Relaxed structures from a DFT study of the aqueous equilibrium [Cd(H2PO4)(H2O)5]⁺ + H2PO4⁻ ⇌ [Cd(H2PO4)2(H2O)4] + H2O; ligand, in any protonation state: phosphate

They can include metastable forms and fragments. Learned potentials proposed many of the starting structures.

A dissolved species (1 Cd, 12 H, 12 O and 2 P atoms, singlet), relaxed in B3LYP-D4 in a continuum of water:
27
pbc="F F F"
Cd 0.849 -0.201 -0.839
O -1.113 0.888 -0.156
P -2.394 0.105 0.105
O -2.694 -0.958 -0.91
O -3.629 1.122 0.233
O -2.367 -0.461 1.583
O 1.825 0.575 1.085
P 0.901 0.815 2.259
O -0.011 2.091 1.96
O 1.721 1.255 3.55
O 0.043 -0.361 2.657
O 2.799 -1.213 -1.64
O 0.456 -2.119 0.532
O -0.516 -1.185 -2.456
O 1.487 1.682 -2.07
H 0.913 2.439 -1.865
H 0.29 -1.694 1.405
H 2.811 -2.164 -1.445
H -1.395 -1.203 -1.984
H 2.887 -1.152 -2.605
H -0.542 1.898 1.138
H -0.385 -2.539 0.29
H 1.391 1.548 -3.028
H -0.275 -2.113 -2.603
H -1.466 -0.419 2.034
H -3.978 1.422 -0.623
H 2.392 1.942 3.393

A dissolved species (1 Cd, 10 H, 11 O and 2 P atoms, singlet), relaxed in B3LYP-D4 in a continuum of water:
24
pbc="F F F"
Cd -0.989 -0.925 0.304
O 2.618 0.388 0.572
P 2.219 -0.64 -0.578
O 1.106 -1.548 -0.088
O 3.551 -1.496 -0.765
O 1.967 0.083 -1.87
O -1.34 1.133 -0.496
P -0.287 2.225 -0.423
O 0.603 2.121 0.797
O 0.571 2.278 -1.749
O -0.98 3.657 -0.531
O -0.454 0.13 2.332
O -2.436 -2.247 1.474
O -1.754 -2.025 -1.601
H 1.91 1.083 0.722
H 3.744 -2.121 -0.045
H 1.142 1.446 -1.863
H -1.629 3.841 0.169
H -0.01 0.939 1.974
H 0.236 -0.357 2.81
H -2.895 -1.771 2.186
H -3.139 -2.627 0.921
H -2.611 -1.686 -1.908
H -1.145 -1.881 -2.344

A dissolved species (1 Cd, 12 H, 12 O and 2 P atoms, singlet), relaxed in B3LYP-D4 in a continuum of water:
27
pbc="F F F"
Cd -0.177 0.522 1.102
O -0.264 -1.689 0.629
P -0.155 -2.372 -0.713
O -1.2 -2.018 -1.737
O 1.301 -2.161 -1.332
O -0.166 -3.936 -0.387
O -0.51 1.544 -0.91
P 0.128 1.105 -2.206
O -0.87 0.208 -3.053
O 0.27 2.421 -3.095
O 1.457 0.397 -2.055
O 2.129 0.658 0.578
O 0.363 -0.128 3.309
O -0.187 2.671 2.092
O -2.501 0.528 1.51
H 1.434 -1.224 -1.665
H -0.199 -4.509 -1.172
H -1.046 -0.683 -2.602
H 0.744 2.293 -3.935
H 2.597 -0.134 0.885
H 2.082 0.571 -0.408
H -0.193 0.314 3.971
H 0.198 -1.077 3.435
H -0.335 3.351 1.414
H 0.677 2.888 2.478
H -2.714 0.834 2.407
H -2.864 -0.371 1.459

A dissolved species with 12 outer waters (1 Cd, 36 H, 24 O and 2 P atoms, singlet), relaxed in B3LYP-D4 in a continuum of water:
63
pbc="F F F"
Cd 0.314 0.385 -0.42
O -1.818 1.319 0.075
P -3.076 0.465 0.24
O -3.196 -0.641 -0.783
O -4.353 1.395 0.211
O -3.11 -0.118 1.709
O 1.005 1.302 1.56
P -0.02 1.531 2.662
O -1.009 2.703 2.235
O 0.657 2.149 3.934
O -0.824 0.284 2.997
O 2.315 -0.361 -1.376
O -0.107 -1.453 0.986
O -0.791 -0.714 -2.195
O 0.763 2.266 -1.751
H -0.081 2.762 -1.87
H -0.444 -1.001 1.792
H 2.423 -1.341 -1.254
H -1.72 -0.719 -1.868
H 2.164 -0.21 -2.335
H -1.471 2.421 1.402
H -0.829 -2.063 0.671
H 0.969 1.873 -2.626
H -0.507 -1.664 -2.187
H -2.275 0.053 2.245
H -4.48 1.866 -0.683
H 1.596 1.811 4.163
O 4.65 0.602 -0.235
H 3.841 0.339 -0.733
H 4.742 1.555 -0.388
O 3.028 1.289 4.511
H 3.647 2.024 4.643
H 3.324 0.837 3.68
O -2.01 -3.036 -0.058
H -1.423 -3.276 -0.805
H -2.528 -2.26 -0.375
O -1.797 3.339 -1.718
H -1.866 2.672 -0.989
H -1.806 4.204 -1.28
O -4.312 0.014 -3.213
H -3.617 -0.114 -3.876
H -3.912 -0.292 -2.363
O 2.494 -3 -0.822
H 3.267 -3.518 -1.092
H 2.522 -2.945 0.17
O -4.509 2.541 -2.134
H -4.448 1.716 -2.674
H -3.606 2.925 -2.159
O 2.245 -2.504 1.846
H 1.353 -2.192 1.557
H 2.75 -1.661 1.95
O 0.016 -3.302 -1.984
H 0.918 -3.294 -1.58
H 0.073 -3.878 -2.76
O 0.762 -1.633 4.411
H 0.192 -0.973 3.964
H 1.313 -1.995 3.695
O 3.333 0.024 2.128
H 2.478 0.462 1.891
H 3.931 0.256 1.38
O 1.202 0.428 -3.797
H 1.305 0.347 -4.757
H 0.35 0.002 -3.569

A dissolved species with 12 outer waters (1 Cd, 38 H, 25 O and 2 P atoms, singlet), relaxed in B3LYP-D4 in a continuum of water:
66
pbc="F F F"
Cd 0.287 -0.555 -0.139
O -1.62 0.695 0.427
P -2.999 0.059 0.582
O -3.134 -1.254 -0.161
O -4.13 1.076 0.17
O -3.308 -0.13 2.128
O 1.062 -0.114 1.952
P 0.094 0.282 3.052
O -0.58 1.68 2.648
O 0.852 0.599 4.388
O -0.988 -0.739 3.325
O 2.191 -1.821 -0.4
O -0.827 -2.455 1.047
O -1.039 -1.318 -1.916
O 0.98 1.135 -1.558
H 0.195 1.388 -2.102
H -0.885 -2.086 1.956
H 1.919 -2.759 -0.515
H -1.891 -1.441 -1.433
H 2.659 -1.517 -1.21
H -1.052 1.553 1.774
H -1.732 -2.372 0.682
H 1.346 1.948 -1.122
H -0.772 -2.207 -2.276
H -2.492 -0.388 2.652
H -4.132 1.266 -0.835
H 1.666 1.2 4.301
O 4.399 1.417 -0.259
H 4.136 0.797 -0.971
H 4.207 0.945 0.591
O -1.347 1.209 -2.988
H -1.224 1.304 -3.962
H -1.286 0.245 -2.798
O -4.066 1.387 -2.404
H -4.341 0.461 -2.605
H -3.105 1.409 -2.632
O -1.77 -1.445 5.867
H -1.467 -1.175 4.969
H -1.035 -1.208 6.451
O 0.83 -4.197 -0.289
H 0.211 -3.741 0.326
H 1.075 -5.034 0.133
O 2.317 3.109 -0.289
H 2.526 3.898 -0.812
H 3.151 2.557 -0.282
O 1.478 3.646 2.282
H 0.689 3.074 2.372
H 1.797 3.482 1.362
O 2.901 2.18 4.014
H 2.469 2.83 3.39
H 3.223 2.693 4.77
O 3.256 -0.208 -2.308
H 2.42 0.313 -2.281
H 3.507 -0.278 -3.241
O -0.175 -3.714 -2.783
H 0.178 -4.042 -1.921
H -0.88 -4.333 -3.024
O -4.711 -1.308 -2.418
H -4.168 -1.371 -1.595
H -4.247 -1.859 -3.066
O 3.763 0.235 2.131
H 3.754 0.931 2.818
H 2.803 0.032 2.03
O -1.031 1.605 -5.705
H -1.713 1.161 -6.233
H -0.193 1.266 -6.057
